Calculated properties

| crystal | space group | functional | volume [Å³/atom] |
|---|---|---|---|
| Ba2ZrHfO6 | P4/mmm | GGA-PBEsol | 14 |